Σ7(123) grain boundary in Mo with S at interstitial site 2 by r2SCAN (our DFT code, on a learned potential's structure, mesh ang: 32) => segregation energy per defect -2.89 eV
2-fold supercell of the molybdenum Σ3(111) grain boundary containing interstitial carbon at position 2 by r²SCAN => segregation energy per defect -2.28 eV, boundary energy 1.00 J/m², excess volume 0.387 Å
Σ7(123) grain boundary in Cu with O at interstitial site 1 by r²SCAN => segregation energy per defect -0.88 eV, boundary energy 0.37 J/m², excess volume 0.561 Å, specific resistance 0.779 fΩ m²
2-fold supercell of the Σ5(210) molybdenum grain boundary with oxygen in interstice 1, sulfur in interstice 2 and the host atom at the spacious site removed by r2SCAN (VASP, on a learned potential's structure, coarse mesh, cutoff ev: 450, semicore: True) => segregation energy per defect -2.06 eV
a Σ11(332) grain boundary in Mo with its roomy atom taken out by r2SCAN (our DFT code, on a learned potential's structure, mesh ang: 32) => segregation energy per defect -3.06 eV
Ru (10-11) grain boundary with substitutional O at the tight site by HSE06 (VASP, on a learned potential's structure, coarse mesh) => segregation energy per defect -1.18 eV, boundary energy -0.84 J/m²
a (31-40) grain boundary in Ru, second form, with C in hole 1 by r²SCAN => segregation energy per defect -1.12 eV, excess volume 0.452 Å
Σ5 (100) twist boundary in copper with the atom at the spacious site removed by HSE06 (our DFT code, on a learned potential's structure, mesh ang: 32) => segregation energy per defect -0.8 eV, boundary energy 0.912 J/m²
Σ17(223) grain boundary in Ir with H at interstitial site 2, C at interstitial site 3, substitutional N at the loose site and substitutional P at the tight site by LDA (VASP, on a learned potential's structure, mesh ang: 42) => segregation energy per defect -1.02 eV
a Σ27(115) grain boundary in Cu with S in hole 1 and S for its roomy atom, in a 2-fold cell by r2SCAN (VASP, on a learned potential's structure, mesh ang: 32) => segregation energy per defect -0.9 eV
a (20-21) grain boundary in Ru with S in hole 3 by r²SCAN => segregation energy per defect -0.72 eV, boundary energy 0.53 J/m², excess volume 0.602 Å, specific resistance 0.704 fΩ m²
Ru (10-12) GB containing a vacancy at its loose site by r2SCAN (our DFT code, on a learned potential's structure, mesh ang: 32) => segregation energy per defect -0.416 eV, boundary energy 3.305 J/m²
a Σ19(331) grain boundary in Rh with S in hole 1 by r2SCAN (our DFT code, on a learned potential's structure, mesh ang: 45) => segregation energy per defect -1.42 eV, boundary energy -0.15 J/m²
Σ7(123) grain boundary in W with H at interstitial site 2 by r2SCAN (VASP, on a learned potential's structure, cutoff ev: 450, mesh ang: 32, semicore: True) => segregation energy per defect -1.03 eV, boundary energy 1.69 J/m²
a Σ11(113) grain boundary in Cu with C in hole 1 and C for its roomy atom and S for its tight atom, in a 3-fold cell by PET-MAD (a learned potential) => segregation energy per defect -0.61 eV, excess volume 1.08 Å
(10-12) GB in Ru with interstitial C at site 3 and S substituting for Ru at the compressed site by PET-MAD (a learned potential) => segregation energy per defect -0.32 eV, excess volume 0.947 Å